DFT results

When tetragonal ZnPd2V (110) (P4/mmm) (3.9-Å-thick slab) is calculated with r2SCAN meta-GGA, the DOS within ~0.2 eV of E_F is 1.109 states/eV per atom.
When tetragonal NiPt4Fe4 (100) (I4/mmm) (8.1-Å-thick slab) is calculated with DFT (PBEsol), the DOS within ~0.2 eV of E_F is 1.044 states/eV per atom, the spin polarization around the Fermi energy is -58.47 % and the highest spin moment of any atom is 2.982 Bohr magnetons.
When orthorhombic Ce2LiO3H (Immm) is calculated with BEEF-vdW, the DOS within ~0.2 eV of E_F is 1.196 states/eV per atom, the spin polarization around the Fermi energy is 91.80 % and the highest spin moment of any atom is 0.888 Bohr magnetons.
When tetragonal Ta2ZrN (100) (P4/nmm) (8.2-Å-thick slab) is calculated with DFT (PBEsol), the DOS within ~0.2 eV of E_F is 0.793 states/eV per atom.